Task: estimate the GGA-PBEsol result for cubic Cu4ICl3 (P-43m).
Answer: K0 57 GPa

Q: What does GGA-PBEsol give for trigonal ScInN2 (P3m1) (-2% (0001) biaxial strain)?
A: The V/N is 15 Å³/atom.